## ZnEt2 adsorbed on amorphous Al2O3 with 7.2 OH per nm², molecular adsorption, coverage 0.45 nm⁻²
rev-vdW-DF2//r2SCAN+rVV10 results
remark: not checked against measurements; one small patch, and a learned potential made the glass; the surface is metastable, as it has a lower form; at best metastable, as a reacted form is lower in r2SCAN+rVV10
energy of adsorption, negative when adsorption is favorable: -0.81 eV

## SiMe2(NMe2)2 adsorbed on Si0.5Ge0.5(100)-(2×1), with one Cl on each dimer atom, coverage 0.82 per nm², intact
HSE06-D3//r2SCAN+rVV10 results
remark: not checked against measurements; the gap nearly closes, so it's sensitive to the cell and method; one random arrangement of the alloy
energy of adsorption, negative when adsorption is favorable: -0.50 eV

## RuCp2 adsorbed on Si(110), with one H on each top Si atom, molecular adsorption, coverage 0.80 nm⁻²
rev-vdW-DF2//r2SCAN+rVV10 results
remark: not checked against measurements
energy of adsorption, negative when adsorption is favorable: -0.38 eV

## NH2 adsorbed on fluorinated monoclinic HfO2(001), with 7.6 bridging F per nm², coverage 0.95 per nm², intact
RPBE-D3//r2SCAN+rVV10 results
remark: not checked against measurements; one of several forms of this termination; the surface is metastable, as it has a lower form
energy of adsorption, negative when adsorption is favorable: -1.10 eV

## adsorbed CH3OH on a molybdenum (110) surface already covered with 1.7 ethylbenzene molecules per square nanometer, 1.75 nm² cell, PhEt: ethylbenzene
RPBE//rev-vdW-DF2 results
remark: the same calculation in rev-vdW-DF2 missed its lab check on clean surfaces; the search may have missed a lower arrangement of the layer
E_ad (negative = bound): 0.15 eV

## Hf(OiPr)4 adsorbed on amorphous SiO2 with 4.1 F per nm², molecular adsorption, coverage 0.69 nm⁻²
rev-vdW-DF2//r2SCAN+rVV10 results
remark: not checked against measurements; one small patch, and a learned potential made the glass; counts from the monomer, though the vapour can be largely dimers; the surface is metastable, as it has a lower form
energy of adsorption, negative when adsorption is favorable: -1.14 eV

## MeSH adsorbed on β-Si3N4(0001) with 6.0 NH2 and 6.0 NH per nm², molecular adsorption, coverage 0.67 nm⁻²
r2SCAN+rVV10 results
remark: not checked against measurements
energy of adsorption, negative when adsorption is favorable: -0.36 eV

## AsH3/RuAl(110) adsorption system with a bare substrate, molecular adsorption, coverage 1.00 nm⁻²
rev-vdW-DF2 results
remark: the same calculation in r2SCAN+rVV10 missed its lab check; at best metastable, as a reacted form is lower in r2SCAN+rVV10
energy of adsorption, negative when adsorption is favorable: -1.33 eV

## Ru(dmbd)(CO)3 adsorbed on Ru(0001) precovered with 7.5 O per nm², 1.59 nm² cell, dmbd: 2,3-dimethylbutadiene
optB88-vdW//rev-vdW-DF2 results
remark: the same calculation in rev-vdW-DF2 missed its lab check on clean surfaces; an adsorbed state may be short-lived
E_ad (negative = bound): -2.32 eV

## adsorbed MoO2Cl2 on the O-terminated TiN(111) surface, where O fully occupies the next N layer and every third O carries one H, molecular adsorption, coverage 1.08 nm⁻²
vdW-DF2 results
remark: not checked against measurements; an idealized termination
energy of adsorption, negative when adsorption is favorable: -1.01 eV

## Se(SiMe3)2 adsorbed on bare Cu(111), molecular adsorption, coverage 0.67 nm⁻²
rev-vdW-DF2 results
remark: the same calculation in r2SCAN+rVV10 missed its lab check; at best metastable, as a reacted form is lower in r2SCAN+rVV10
energy of adsorption, negative when adsorption is favorable: -1.00 eV

## CH3C(CH2)NH2 adsorbed on Ni/Si-terminated NiSi(111)
r2SCAN+rVV10//rev-vdW-DF2 results
remark: the same calculation in rev-vdW-DF2 missed its lab check
E_ad (negative = bound): -2.68 eV
E_form (ref. CH4(g), NH3(g), H2(g)): 0.96 eV